First-principles data

Compound & System & Theory & Remark & Isotropic ¹¹⁵In hyperfine coupling a [MHz] & Axial ¹¹⁵In hyperfine coupling b (A∥ = a + 2b) [MHz] \\
\hline
c-indium sesquioxide & Ga_In-F_i associate, charge 0, spin 1/2, on the In site with 6 O at a mean 2.18 Å, about C1 symmetry, nucleus: In with 1 F at 2.14 Å and 6 O at 2.15 to 2.27 Å, 2.24 Å from the atom with the most spin & r2SCAN on HSE06 geometries & the isotropic part lacks core polarization & -51.5 & -1.17 \\